{"compound": "C15 Laves phase GdRu2", "space_group": "Fd-3m", "method": "r2SCAN", "Gd-5d N(EF) per eV per Gd atom": 0.40, "Gd-4f N(EF) per eV per Gd atom": 0.022, "Ru-4d N(EF) per eV per Ru atom": 1.16}
{"compound": "orthorhombic LiNb₄O₆", "space_group": "Pmmm, no. 47", "method": "r2SCAN", "elastic tensor component C44 [GPa]": 86.5, "elastic tensor component C55 [GPa]": 34.8, "elastic tensor component C66 [GPa]": 96.7}